formula	symmetry	system	functional	remark	result
H2(ads) on dehydrated amorphous SiO2, 1.4 free OH per 100 Å², strained Si exposed	-	undissociated, 0.69 molecules/nm²	r2SCAN+rVV10	this method missed its lab check; one small patch, and a learned potential made the glass; the surface is metastable, as it has a lower form	E_ads (negative for stable adsorption) -0.10 eV
InGaZnO4	P2/m	Al on Ga's site next to interstitial F, Ga and Zn ordered in rows, charge 0, spin 1/2, about C1 symmetry, nucleus: Al with 1 F at 1.78 Å and 5 O at 1.83 to 2.07 Å, part of the defect, 2.07 Å from the atom with the most spin	HSE06	the isotropic part lacks core polarization	a_iso(²⁷Al) -10.2 MHz; b(²⁷Al) = (A_∥ − A_iso)/2 1.22 MHz